{"compound": "one Nb atom replacing an Ni atom in the topmost plane of the spin-polarized, ferromagnetic Ni(100) surface", "method": "rev-vdW-DF2", "remark": "this method missed its lab check on pure metals", "Nb_Ni defect formation energy (μ_Nb from solid Nb, μ_Ni from ferromagnetic bulk Ni) [eV]": -0.71, "segregation energy E_seg with respect to the same type of site at a depth of 5.2 Å (negative if this site is favoured) [eV]": 0.08}
{"compound": "single Ag-for-Mo substitution 1.2 Å deep in the Si-terminated (10-11) slab of hexagonal MoSi2", "system": "Ag displaced from the lattice site after relaxation", "method": "r2SCAN+rVV10 on rescaled rev-vdW-DF2 geometries", "remark": "the same calculation in rev-vdW-DF2 missed its lab check on pure metals", "substitution energy of Ag for Mo relative to bulk Ag and bulk Mo [eV]": 2.19, "segregation energy E_seg with respect to the same type of site at a depth of 4.6 Å (negative if this site is favoured) [eV]": -1.53}
{"compound": "substitutional Sc at the Co site 4.3 Å below the Co/Si-terminated CoSi(100) surface", "method": "BEEF-vdW on rescaled rev-vdW-DF2 geometries", "remark": "the same calculation in rev-vdW-DF2 missed its lab check on pure metals; the clean slab may be magnetic", "Sc_Co defect formation energy (μ_Sc from solid Sc, μ_Co from ferromagnetic bulk Co) [eV]": 2.07}
{"compound": "Sn in place of one Al atom 5.7 Å below the Al-terminated NiAl(100) surface", "method": "rev-vdW-DF2", "remark": "this method missed its lab check on pure metals; the clean slab may be magnetic", "energy change on replacing one aluminum atom with tin (source: solid α-tin, sink: solid aluminum) [eV]": 1.69}
{"compound": "one hydrogen atom replacing a host atom 1.9 Å beneath the (0001) face of ferromagnetic cobalt", "system": "H sitting off-center within the vacancy, E_f of the vacancy included", "method": "RPBE on rescaled rev-vdW-DF2 geometries", "remark": "the same calculation in rev-vdW-DF2 missed its lab check on pure metals", "substitutional formation energy of H on the Co site relative to ½ H2(g) and ferromagnetic bulk Co [eV]": 1.88, "segregation energy E_seg with respect to the same type of site at a depth of 4.0 Å (negative if this site is favoured) [eV]": 0.03}
{"compound": "substitutional Ir atom in the top layer of Pd(100)", "method": "BEEF-vdW on rescaled rev-vdW-DF2 geometries", "remark": "the same calculation in rev-vdW-DF2 missed its lab check on pure metals", "substitution energy of Ir for Pd relative to bulk Ir and bulk Pd [eV]": 0.99, "segregation energy E_seg with respect to the same type of site at a depth of 3.9 Å (negative if this site is favoured) [eV]": 0.55}
{"compound": "Ta in place of one Al atom in the top plane of the Al/Ru-terminated RuAl(110) surface", "method": "BEEF-vdW on rescaled rev-vdW-DF2 geometries", "remark": "the same calculation in rev-vdW-DF2 missed its lab check on pure metals", "substitution energy of Ta for Al relative to bulk Ta and bulk Al [eV]": 0.08, "segregation energy E_seg with respect to the same type of site at a depth of 4.2 Å (negative if this site is favoured) [eV]": 0.48}
{"compound": "substitutional Pd at a top-layer Al site of the Al/Rh-terminated RhAl(110) surface", "method": "rev-vdW-DF2", "remark": "this method missed its lab check on pure metals", "substitution energy of Pd for Al relative to bulk Pd and bulk Al [eV]": 1.95, "segregation energy E_seg with respect to the same type of site at a depth of 4.3 Å (negative if this site is favoured) [eV]": -0.55}
{"compound": "one tungsten atom incorporated on the titanium sublattice of TiSi at 3.1 Å below the Si/Ti-terminated (210) face", "system": "axes b < c < a", "method": "BEEF-vdW on rescaled rev-vdW-DF2 geometries", "remark": "the same calculation in rev-vdW-DF2 missed its lab check on pure metals", "substitution energy of W for Ti relative to bulk W and bulk Ti [eV]": 1.19, "segregation energy E_seg with respect to the same type of site at a depth of 5.1 Å (negative if this site is favoured) [eV]": -0.12}
{"compound": "Rh substituting for one Mo atom at a depth of 2.4 Å in Si-terminated Mo3Si(110)", "method": "rev-vdW-DF2", "remark": "this method missed its lab check on pure metals", "substitution energy of Rh for Mo relative to bulk Rh and bulk Mo [eV]": 0.31, "segregation energy E_seg with respect to the same type of site at a depth of 4.1 Å (negative if this site is favoured) [eV]": -0.28}
{"compound": "substitutional Ta at the Co site 1.9 Å below the Co/Si-terminated CoSi2(110) surface", "system": "Ta displaced from the lattice site after relaxation", "method": "r2SCAN+rVV10 on rescaled rev-vdW-DF2 geometries", "remark": "the same calculation in rev-vdW-DF2 missed its lab check on pure metals; metastable, as the impurity lies lower away from the site", "Ta_Co defect formation energy (μ_Ta from solid Ta, μ_Co from ferromagnetic bulk Co) [eV]": 1.64}
{"compound": "substitutional H at the Si site 5.1 Å below the Si/Ti-terminated Ti5Si3(0001) surface", "system": "H sitting off-center within the vacancy, E_f of the vacancy included", "method": "BEEF-vdW on rescaled rev-vdW-DF2 geometries", "remark": "the same calculation in rev-vdW-DF2 missed its lab check on pure metals", "substitutional energy of H in place of Si (H from ½ H2 gas, Si to bulk Si) [eV]": 3.11}
{"compound": "Hf on Nb's site in amorphous NbN", "system": "mean over sites", "method": "PBEsol on r2SCAN geometries", "remark": "not checked against measurements; a learned potential made the glass", "ΔE_sub, reference: bulk Hf, bulk Nb [eV]": -1.03}
{"compound": "Rh-substituted PtSi(011) (Si-terminated, one Si → Rh, site depth 1.9 Å)", "system": "lattice parameters b < a < c", "method": "RPBE on rescaled rev-vdW-DF2 geometries", "remark": "the same calculation in rev-vdW-DF2 missed its lab check on pure metals", "substitution energy of Rh for Si relative to bulk Rh and bulk Si [eV]": 1.35, "segregation energy E_seg with respect to the same type of site at a depth of 5.1 Å (negative if this site is favoured) [eV]": -0.17}
{"compound": "amorphous Ru50Zr50 with one Zr atom replaced by Li", "system": "averaged over the different sites", "method": "DFT (r2SCAN)", "remark": "not checked against measurements; a learned potential made the glass; only 1 site gave a value", "ΔE_sub, reference: bulk Li, bulk Zr [eV]": 1.75}
{"compound": "Rh in place of one Ti atom 1.3 Å below the Si-terminated C49-TiSi2(021) surface", "system": "axes a < c < b", "method": "BEEF-vdW on rescaled rev-vdW-DF2 geometries", "remark": "the same calculation in rev-vdW-DF2 missed its lab check on pure metals; the real surface would probably be partly covered by its own adatoms", "substitution energy of Rh for Ti relative to bulk Rh and bulk Ti [eV]": 0.96, "segregation energy E_seg with respect to the same type of site at a depth of 4.5 Å (negative if this site is favoured) [eV]": -0.72}